Computed values

[optB88-vdW//r²SCAN+rVV10] pristine Mo(110), reaction Ta(NtBu)(NMe2)3 → Ta(NtBu)(NMe2)2* + NMe2* (Ta(NtBu)(NMe2)3 = (tert-butylimido)tris(dimethylamido)tantalum) at a full inhibitor layer of (dimethylamino)trimethylsilane (bound by SiMe3(NMe2) → SiC5H14N* + ½ H2; 2.0 per nm²), less one molecule per cell,, A = 1.54 nm² per cell (remark: not checked against measurements): transition-state energy relative to the separated reactants = -1.73 eV, activation barrier relative to the adsorbed state = 0.75 eV, ETS(inhibited) − ETS(uninhibited), each at its best site = 1.71 eV, energy of the adsorbed products relative to the separated reactants = -2.21 eV
[optB88-vdW//r²SCAN+rVV10] bare TiN(100) surface, reaction Mo(CO)6 → Mo(CO)5* + CO* at a full inhibitor layer of aniline (bound by aniline → C6H6N* + ½ H2; 4.5 per nm²), A = 1.78 nm² per cell (remark: not checked against measurements; from a constrained structure, not a true saddle; the inhibitors move aside, over an unknown barrier): transition-state energy relative to the separated reactants = 3.83 eV, activation barrier relative to the adsorbed state = 4.26 eV, ETS(inhibited) − ETS(uninhibited), each at its best site = 4.65 eV
[r²SCAN+rVV10] pristine Ru(0001), reaction HfCp2Me2 → C12H15Hf* + H* (by C-H scission; HfCp2Me2 = bis(cyclopentadienyl)dimethylhafnium) at a full inhibitor layer of 3-hexyne (bound by hexyne → C6H9* + ½ H2; 3.2 per nm²), less one molecule per cell,, A = 1.57 nm² per cell (remark: not checked against measurements): transition-state energy relative to the separated reactants = 1.10 eV, activation barrier relative to the adsorbed state = 1.70 eV, ETS(inhibited) − ETS(uninhibited), each at its best site = 2.49 eV, energy of the adsorbed products relative to the separated reactants = 0.59 eV
[optB88-vdW//r²SCAN+rVV10] a-HfO2 (6.7 OH/nm²), reaction [C7H8N]* + HfCl4 → Cl* + [C7H8N]HfCl3 at a full inhibitor layer of p-toluidine (bound by toluidine + OH* → C7H8N* + H2O; 4.2 per nm²), A = 1.19 nm² per cell (remark: not checked against measurements; an unconfirmed saddle; one patch of a glass that a learned potential made): transition-state energy relative to the separated reactants = 0.68 eV, activation barrier relative to the adsorbed state = 1.22 eV
[r²SCAN+rVV10] pristine W(110), reaction HfCl4 → HfCl3* + Cl* at a full inhibitor layer of phenol (bound by phenol → C6H5O* + ½ H2; 2.7 per nm²), less one molecule per cell,, A = 1.48 nm² per cell (remark: not checked against measurements): transition-state energy relative to the separated reactants = -1.93 eV, activation barrier relative to the adsorbed state = 0.80 eV, ETS(inhibited) − ETS(uninhibited), each at its best site = 1.09 eV, energy of the adsorbed products relative to the separated reactants = -2.27 eV
[ωB97M-V//r²SCAN+rVV10] amorphous Si3N4 with surface densities of 4.3 NH2 and 4.3 NH per nm², reaction N-[C6H12BO2]* + HfCl4 → N-HfCl3* + [C6H12BO2]Cl at a full inhibitor layer of pinacolborane (bound by HBpin + H* → BC6H12O2* + H2; 1.7 per nm²), A = 1.16 nm² per cell (remark: not checked against measurements; an unconfirmed saddle; its edge-sharing tetrahedra may be unusually reactive; one patch of a glass that a learned potential made; the slab has a lower form): transition-state energy relative to the separated reactants = -0.19 eV, activation barrier relative to the adsorbed state = 1.75 eV
[r²SCAN+rVV10] a-Al2O3 (7.2 OH/nm²), reaction GaCl3 → GaCl2* + Cl* at a full inhibitor layer of aniline (bound by aniline + OH* → C6H6N* + H2O; 4.5 per nm²), A = 1.11 nm² per cell (remark: not checked against measurements; one patch of a glass that a learned potential made; the slab has a lower form): transition-state energy relative to the separated reactants = 0.43 eV, activation barrier relative to the adsorbed state = 1.08 eV, ETS(inhibited) − ETS(uninhibited), each at its best site = 2.25 eV
[r²SCAN+rVV10] pristine Cu(111), reaction Ru(tmm)(CO)3 → Ru(tmm)(CO)2* + CO* (Ru(tmm)(CO)3 = tricarbonyl(trimethylenemethane)ruthenium) at a full inhibitor layer of HCOOH (bound by HCOOH → CHO2* + ½ H2; 6.7 per nm²), less one molecule per cell,, A = 1.48 nm² per cell (remark: not checked against measurements; from a constrained structure, not a true saddle; the inhibitors move aside, over an unknown barrier; the top may be a constrained point on the way into the layer): transition-state energy relative to the separated reactants = 0.67 eV, activation barrier relative to the adsorbed state = 1.46 eV, ETS(inhibited) − ETS(uninhibited), each at its best site = 1.29 eV